DFT results

crystal & space group & system & theory & density of states within about 0.2 eV of the Fermi level [states/eV per atom] & mean Fermi velocity [10⁵ m/s] & energy relative to the unstrained cell [meV/atom] & uniaxial stress, positive in tension [GPa] \\
\hline
beta-Sn & I41/amd & -1.6% uniaxial strain along [110] & PBE & 0.499 & 12.38 & 1.305 & -1.006 \\